Q: What does rVV10 give for Ge2PtS2Te2 (C2/m, monoclinic)?
A: The minimum optical phonon frequency ω_min at the Γ point (imaginary modes negative) is 46.45 cm⁻¹.